An isolated Sn solute atom in ordered Hf<sub>0.5</sub>Ti<sub>0.5</sub>N (R-3m, No. 166) was studied in r2SCAN, where its Sn solution enthalpy equals 4.46 eV, its dissolution energy of tin at saturation equals 4.46 eV and its misfit volume of Sn equals 7.0 Å³. orthorhombic ZnGeN2 (Pna21) was studied in r2SCAN+U, scaled to measurement, where its r²SCAN+U emission energy E<sub>em</sub> of Mn²⁺ equals 2.20 eV. Within derived from HSE06, and from the study of doping limits (r2SCAN, against HSE06's band edges), BaYCuS<sub>3</sub> (Cmcm, No. 63) is found to have a separation of the n-type and p-type Fermi-level pinning energies of 2.12 eV. NaLiS (P4/nmm, No. 129) (spin-unpolarized) was studied in r2SCAN, where its enthalpy of formation equals -1.40 eV/atom. Ba3La2Ti2Nb2O15 (P321) (no spin) was studied in r2SCAN, where its enthalpy of formation equals -3.39 eV/atom. SrMnZr7O16 (P1) was studied in r2SCAN0, where its calculated direct band gap equals 6.21 eV, its volumetric mass density equals 5.58 g/cm^3 and its signed distance to the hull of all other phases (positive above) equals 40 meV atom⁻¹. Within derived from a search for surface states (r2SCAN+rVV10), InGaS<sub>3</sub> (P6<sub>1</sub>, No. 169) (remark: may differ on a face or cut of like energy) is found to have a surface-to-bulk band gap ratio (semilocal DFT) of 90 %. LuCuO2 (R-3m) was studied in r2SCAN, where its mean atomic volume equals 14.5 Å³ per atom.